Ba2CaAl2P4 in C2/m; r2SCAN+rVV10; Ba a-axis RMS displacement at 298 K: 0.102 Å; r.m.s. amplitude of vibration of barium parallel to the b axis at 298 K: 0.103 Å; Ba c-axis RMS displacement at 298 K: 0.104 Å; Ca a-axis RMS displacement at 298 K: 0.097 Å; r.m.s. amplitude of vibration of calcium parallel to the b axis at 298 K: 0.088 Å; Ca c-axis RMS displacement at 298 K: 0.092 Å
Ba2CaCuCr2F14 in C2/c; r2SCAN+U; F a-axis RMS displacement at 298 K: 0.117 Å; r.m.s. amplitude of vibration of fluorine parallel to the b axis at 298 K: 0.112 Å; F c-axis RMS displacement at 298 K: 0.118 Å
NiGa(BO3)2 in P-1; r2SCAN+U; B a-axis RMS displacement at 298 K: 0.058 Å; r.m.s. amplitude of vibration of boron parallel to the b axis at 298 K: 0.060 Å; B c-axis RMS displacement at 298 K: 0.071 Å; O a-axis RMS displacement at 298 K: 0.061 Å; r.m.s. amplitude of vibration of oxygen parallel to the b axis at 298 K: 0.062 Å; O c-axis RMS displacement at 298 K: 0.075 Å
Cr(N2H5)2(SO4)2 in P-1; r2SCAN+rVV10; H a-axis RMS displacement at 298 K: 0.173 Å; r.m.s. amplitude of vibration of hydrogen parallel to the b axis at 298 K: 0.179 Å; H c-axis RMS displacement at 298 K: 0.180 Å; S a-axis RMS displacement at 298 K: 0.094 Å; r.m.s. amplitude of vibration of sulfur parallel to the b axis at 298 K: 0.104 Å; S c-axis RMS displacement at 298 K: 0.109 Å